First-principles data

pyrite-type ZnS<sub>2</sub> by r²SCAN, of the electrons alone, at long wavelengths -> refractive index 2.746, birefringence 0.000
chabazite-type SiO<sub>2</sub> with 10 sulfur bridges by PBE perturbation theory -> refractive index 1.616
LuTaO<sub>4</sub> [I4<sub>1</sub>/a, no. 88] by r²SCAN, of the electrons alone, at long wavelengths -> refractive index 2.090, birefringence 0.059
cadmium ZIF whose ligands have Br, F and F at positions 2, 4 and 5, respectively by PBE-D3 -> refractive index 1.345, relative static permittivity ε<sub>r</sub>(0) 2.21, ρ 1.60 g/cc
zinc ZIF whose ligands have Cl, H and H at positions 2, 4 and 5, respectively by PBE-D4 -> refractive index 1.354, relative static permittivity ε<sub>r</sub>(0) 2.08, ρ 1.08 g/cc
Pb2OS [P4/nmm] by HSE06+D3, of the electrons alone, at long wavelengths -> refractive index 2.870, birefringence 0.336
ZSM-22-type SiO<sub>2</sub> (TON) with 4 CF<sub>2</sub> linkages by PBE perturbation theory -> refractive index 1.489
Na2PtC2 [P-3m1] by r²SCAN, of the electrons alone, at long wavelengths -> refractive index 3.074, birefringence 2.351
Be ZIF with H at position 2 and Br at 4 and 5 by PBE-D3 -> refractive index 1.579, maximum diameter of a sphere that can be included 7.39 angstrom
AlO(OH) [Pmn21] by r²SCAN, of the electrons alone, at long wavelengths -> refractive index 1.735, birefringence 0.065; vs measured: AlO(OH) (boehmite, Cmcm): refractive index 1.64 (at 589 nm, single listed index); AlO(OH) (diaspore, Pnma): size of the birefringence 0.048 (at 589 nm, gamma minus alpha)
BaLa<sub>2</sub>ZnO<sub>5</sub> [I4/mcm, no. 140] by r²SCAN, of the electrons alone -> refractive index 2.112, birefringence 0.027
TON-type SiGeO4 with 3 CH2 bridges by the DFT code (rVV10) -> refractive index 1.569, relative static permittivity ε<sub>r</sub>(0) 4.34, ρ 2.50 g/cc
Li2BaCaH6 [P4/mmm] by r²SCAN, of the electrons alone -> refractive index 2.151, birefringence 0.001
zinc ZIF whose ligands have Cl, Br and Br at positions 2, 4 and 5, respectively by PBE-D3 -> refractive index 1.546, relative static permittivity ε<sub>r</sub>(0) 2.72, maximum diameter of a sphere that can be included 8.37 angstrom
InSn<sub>2</sub>TaO<sub>8</sub> [C2/m, no. 12] by r²SCAN, of the electrons alone, at long wavelengths -> refractive index 2.091, birefringence 0.111